PET-OMat-S (machine-learned potential) predicts that HfTi₂BaO₆ [R32] (P = 6 GPa) has an atomic volume of 12.1 Å³/atom.
GGA-PBE gives ZrTi2N3 [P-3m1] (+0.75% uniaxial strain along [0001]) a N(E) within ~0.2 eV of EF of 0.378 states/eV per atom, a strain energy per atom of 0.608 meV atom⁻¹ and a uniaxial stress σ (positive in tension) of 2.517 GPa.
GGA-PBEsol predicts that In₂ScBN₄ [C2/m] (remark: doubtful) has a hole effective mass mh* harmonically averaged over directions of 0.634 m_0.
GGA-PBEsol predicts that SnSi₃O₈ [Immm] (+1.5% equibiaxial strain in (010)) has an atomic volume of 9.1 Å³/atom.
PET-MAD-S 1.6 (machine-learned potential) predicts that GaBNAs [R3m] has a single-crystal elastic constant C44 of 71.32 GPa.
MACE-MPA-0 (machine-learned potential) predicts that a sheet of Sn2HfTe4Se2 has an enthalpy of formation of -0.45 eV/atom.
GGA-PBEsol gives an atomically thin sheet of Sb₂SeTe₂ (-0.5% uniaxial strain along the shortest lattice vector) (remark: without LO-TO splitting) a highest-frequency Γ mode without LO–TO splitting of 187 cm⁻¹.
r2SCAN+rVV10 gives SnSrS₃ [P6₃mc] (remark: doubtful) a CBM effective mass of 0.54 m_0.